Calculations on a (111)-oriented surface of antifluorite disodium telluride (terminated by Na over Te, from the bulk band edges) with HSE06 yield an ionization potential of 4.53 eV.

With HSE06, we obtain for a (01-12)-oriented surface of rhombohedral MoWF6 (R-3) (terminated by half a plane of F over 2 F and WMo, from the bulk band edges) an ionization potential of 5.85 eV.

Calculations on the (011) surface of Na2MnGeO4 (Pc) (ending in half a plane of Na over Na and O, from the bulk band edges) with HSE06 yield an ionization potential of 4.79 eV.

Calculations on the (010) surface of CrVO4-type InPO4 (Cmcm) (ending in half a plane of In over 2 O, from the bulk band edges) with r²SCAN yield an ionization potential of 8.93 eV.

With r²SCAN+U+rVV10, we obtain for the (001) surface of Mn(OH)Cl (Pnma) (ending in H over Cl, from the bulk band edges) an ionization potential of 5.63 eV.

With HSE06, we obtain for a (101)-oriented surface of xenotime holmium orthophosphate (terminated by Ho over 2 O, from the bulk band edges) (remark: 4f levels left out) an ionization potential of 6.37 eV.

With HSE06, we obtain for a (100)-oriented surface of cubic MgBa2SeO6 (Fm-3m) (terminated by MgSeO4 over O, from the bulk band edges) an ionization potential of 7.44 eV.

Calculations on a (110)-oriented surface of tetragonal SnMgCu2Te4 (I-4) (terminated by Te over CuSn, from the bulk band edges) with HSE06 yield an ionization potential of 5.20 eV.

Calculations on a (010)-oriented surface of orthorhombic CrMgCa2N4 (Pmn2_1) (terminated by Ca2N2 over MgCr, from the bulk band edges) with r²SCAN yield an ionization potential of 3.26 eV.

Calculations on a (010)-oriented surface of triclinic IrP3O9 (P-1) (terminated by half a plane of O over half a plane of Ir, half a plane of O and O, from the bulk band edges) with HSE06 yield an ionization potential of 8.51 eV.

With HSE06, we obtain for a (310)-oriented surface of orthorhombic Ba4B2ON4 (Cmce) (terminated by N over Ba, from the bulk band edges) an ionization potential of 3.03 eV.

With r²SCAN, we obtain for a (001)-oriented surface of orthorhombic AgYSe2 (P2_12_12_1) (terminated by Se over YAg, Se and Se, from the bulk band edges) an ionization potential of 6.01 eV.

Calculations on a (110)-oriented surface of tetragonal Be2GeSiN4 (I-4) (terminated by BeSiN2 over BeGeN2, from the bulk band edges) with r²SCAN yield an ionization potential of 6.94 eV.

Calculations on a (110)-oriented surface of orthorhombic FeMg2Na2H8 (Pbam) (terminated by H over 2 Na, from the bulk band edges) with r²SCAN yield an ionization potential of 3.38 eV.

Calculations on a (001)-oriented surface of tetragonal In2CuAgTe4 (I-4) (terminated by half a plane of Te over AgIn, from the bulk band edges) with r²SCAN+rVV10 yield an ionization potential of 4.54 eV.

Calculations on a (20-1)-oriented surface of monoclinic MgSr2TeO6 (C2/m) (terminated by half a plane of Mg over SrO2, from the bulk band edges) with r²SCAN yield an ionization potential of 4.63 eV.

With r²SCAN+rVV10, we obtain for a (11-1)-oriented surface of monoclinic CrPSe3S (C2/m) (terminated by Se over Se, P and Cr, from the bulk band edges) an ionization potential of 5.85 eV.

Calculations on a (010)-oriented surface of wurtzite-derived zinc silicon nitride (terminated by N over ZnSi, from the bulk band edges) with HSE06 yield an ionization potential of 7.10 eV.

Calculations on a (101)-oriented surface of orthorhombic RhSr2O3 (Immm) (terminated by Sr over O, from the bulk band edges) with HSE06 yield an ionization potential of 2.39 eV.

Calculations on a (011)-oriented surface of orthorhombic Na2TmWO8P (Ibca) (terminated by Na over Tm, from the bulk band edges) with HSE06 (remark: 4f levels left out) yield an ionization potential of 7.18 eV.

With r²SCAN+rVV10, we obtain for the (011) surface of Sb2S3 (P21/m) (ending in 2 Sb over S, from the bulk band edges) an ionization potential of 4.87 eV.

Calculations on a (010)-oriented surface of orthorhombic caesium tetrabromozincate (Pnma) (terminated by Br over Cs2ZnBr2, from the bulk band edges) with r²SCAN+rVV10 yield an ionization potential of 6.80 eV.

With HSE06, we obtain for a (111)-oriented surface of monoclinic Sn2BaO3 (C2/c) (terminated by Sn over Ba, from the bulk band edges) an ionization potential of 4.09 eV.

With HSE06, we obtain for the (0001) surface of SrMn(CO3)2 (R-3) (ending in half a plane of Mn over CO3, from the bulk band edges) an ionization potential of 5.34 eV.